transition-state theory with Eckart tunneling on r2SCAN-D4//ωB97X-D3(BJ) run on the gas-phase protolysis RuCl3F + HF → RuCl2F2 + HCl (remark: the same calculation in ωB97M-V missed its lab check on rates; a ground state's spin is unsure; needs a change of spin, so may be far slower; another path, which needs no crossing of spins, may set the rate) finished: log10 of the rate constant in cm³ molecule⁻¹ s⁻¹ (100 °C, quintet path, high-pressure limit) = -10.0, log10 of the rate constant in cm³ molecule⁻¹ s⁻¹ (200 °C, quintet path, high-pressure limit) = -10.4, log10 of the rate constant in cm³ molecule⁻¹ s⁻¹ (300 °C, quintet path, high-pressure limit) = -10.7, log10 of the rate constant in cm³ molecule⁻¹ s⁻¹ (400 °C, quintet path, high-pressure limit) = -10.9